Computed values

## Al3Pt2Ir in #139, neutral missing aluminum atom (v(Al)) (next to 4 Al, 4 Ir and 4 Pt), pure-element reservoirs, 24-atom supercell
PET-OMat-S (machine-learned potential) results
formation energy: 1.8 eV

## Ni3PtCo2(0001) slab in #166, 6.2 Å thick film
r²SCAN results
magnetization M: 1.1 Bohr magnetons per atom

## eldfellite (FeNaS2O8), cobalt replacing iron (Co(Fe)), 1 of 4 replaced
r2SCAN+rVV10 results
remark: not the ground state
net magnetic moment of the simulation cell (spin only): 19 Bohr magnetons
largest single-site spin moment (m_max): 4.088 Bohr magnetons

## Al6Pt2FeMn3 in #107
PBEsol results
enthalpy of formation: -0.5 eV/atom

## BaSrCaFeO6 in F-43m, Sc substituting for Ca, 1 in 4
r²SCAN results
lattice parameter along the a axis: 8.083 Å
mean distance between the dopant and its 6 nearest neighbours: 2.111 Å
volumetric strain based on volume per atom: -2.093 %

## In4AuPdSr2(010) slab in #38, 4.6 Å thick film
r²SCAN results
vacuum work function: 3.3 eV

## PtPd2Ti3Ge2Si in #38
r2SCAN-L results
enthalpy of formation: -0.7 eV/atom

## Ge2Si5C in I-4
PET-MAD-S 1.6 (machine-learned potential) results
V/N: 18 Å^3/atom